tetragonal ZrTiPd in P4/nmm ((001) biaxial strain, ε = +0.8%) was studied in MACE-MPA-0 (machine-learned potential), where its E_strain equals 0.588 meV atom⁻¹ and its mean biaxial stress (tension positive) equals 0.636 GPa.
Within AM05, orthorhombic CaAg₂GeS₄ in I222 (under uniaxial strain of -0.75% in the [100] direction) is found to have a volume of 21.4 Å^3/atom.
Pd4Te in P-421c was studied in PET-MAD-S 1.6 (machine-learned potential), where its ΔH_f equals -0.17 eV atom⁻¹.
Within r²SCAN, monoclinic NaLi₃B₂F₁₀ in C2/m ((001) biaxial strain, ε = -0.5%) is found to have a volume of 10.6 Å^3/atom.
monoclinic ordered Sb₂Te₀.₇₅S₂.₂₅ in Pm was studied in rVV10, where its volume equals 27.9 Å^3/atom.
monoclinic Sn₄PbGeSi₂ in Cm was studied in HSE, where its ΔH_f equals 0.18 eV atom⁻¹.
Within HSE, MnAgZnIn in P4mm (-2.25% uniaxial strain along [110], other dimensions held) (remark: doubtful: it relaxed to a cell whose proportions differ from the given one's by over 8%) is found to have a DOS near E_F (about ±0.2 eV) of 0.277 states/eV per atom, a spin polarization near E_F of -15.85 %, a maximum site-projected spin moment of 4.247 μB, an E_strain of 3.573 meV atom⁻¹ and a uniaxial stress (tension positive) of -2.990 GPa.
Within HSE, rhombohedral BaNiBr₆ in R-3m is found to have a ΔH_f of -1.08 eV atom⁻¹.
monoclinic Pb₄Sn₂SeSTe₄ in C2 was studied in GGA-PBEsol (remark: doubtful: it relaxed to a cell whose proportions differ from the given one's by over 8%), where its highest phonon frequency at q = 0 for the cell used in the calculation equals 150.8 cm⁻¹ and its formation energy referenced to the Imm2 phases of Pb₂SnSeTe₂ and Pb₂SnSTe₂ equals 0.200 meV atom⁻¹.
Within r²SCAN+D3(BJ)-ATM, Cs4Pt2S2TeSe in Cm (at 8 GPa) is found to have a computed direct gap E_g,dir of 1.482 eV.
Within HISS, MoWO6 in P-1 is found to have an average electron effective mass of 0.54 m₀.
Within SevenNet-l3i5 (machine-learned potential), monoclinic RhCuTe₄ in P2/m (under uniaxial strain of +1.6% in the [100] direction, other dimensions fixed) is found to have a softest optical mode frequency at q = 0 (negative if unstable) of 27.63 cm⁻¹.
Within MACE-MPA-0 (machine-learned potential), orthorhombic SrMgSe₄ in I222 (remark: without LO-TO splitting) is found to have an ω_max(Γ) of 235 cm⁻¹.
tetragonal Zn₃Y₂Mn in P4/mmm was studied in HSE, where its computed band gap E_g equals 0.00 eV.
Within r²SCAN+rVV10, orthorhombic WOF₃ in Cmcm ((100) biaxial strain, ε = +1.6%) (remark: doubtful: two programs disagree under rVV10) is found to have a lattice constant a of 8.088 angstrom.
BaSrLaTaO6 in Cm was studied in mBEEF (remark: doubtful), where its average electron effective mass equals 0.98 m₀.
monoclinic InSnBr₃ in C2/m was studied in GGA-PBEsol, where its polycrystalline shear wave velocity equals 1.075 km/s and its Debye temperature from elastic wave velocities equals 110.4 K.
monoclinic Mg₃Zn₃SnO₈ in C2/m was studied in r²SCAN (remark: without LO-TO splitting), where its ω_max(Γ) equals 622 cm⁻¹.
Within GGA-PBEsol, orthorhombic Zr₂Fe₂Al in Immm (under uniaxial strain of +1.5% in the [100] direction) is found to have a volume of 15.8 Å^3/atom.
Within HSE, hexagonal Zr₄GeC₂S in P-6m2 (remark: doubtful: it includes the strain energy of another functional's geometry) is found to have a ΔH_f of -1.24 eV atom⁻¹.
SnS2 in R-3m (+1.6% biaxial strain in the (0001) plane, other dimensions held) was studied in PET-MAD-S 1.6+D3(BJ) (machine-learned potential), where its softest optical mode frequency at q = 0 (negative if unstable) equals 23.26 cm⁻¹.
rhombohedral KInO₂ in R-3m was studied in AFQMC, where its E_coh per atom equals 4.100 eV atom⁻¹.
trigonal In₂AlNAs₂ in P3m1 was studied in GGA-PBEsol, where its volume equals 21.6 Å^3/atom.
cubic V₄FeW₃ in Im-3m ([110]–[001] shear strain: +3.6%) was studied in r²SCAN, where its DOS near E_F (about ±0.2 eV) equals 0.471 states/eV per atom, its E_strain equals 4.334 meV atom⁻¹ and its τ equals 3.012 GPa.